K2AuH3 (space group C2/c) by r²SCAN shifted to the HSE06 gap => computed absorption onset relative to the band gap 0.04 eV, lowest photon energy with direct absorption coefficient α_dir ≥ 10 μm⁻¹ 3.10 eV, direct optical absorption coefficient α at λ = 589 nm 1.5 per μm, ideal solar cell efficiency for a 0.5 μm thick absorber with direct absorption only 22.5 %